Within r²SCAN+rVV10, Cs₆PtCl₂ in #58 is found to have an orbital-resolved DOS at EF for Pt 5d (eV⁻¹ per Pt atom) of 0.010 and an orbital-resolved DOS at EF for Cl 3p (eV⁻¹ per Cl atom) of 0.010.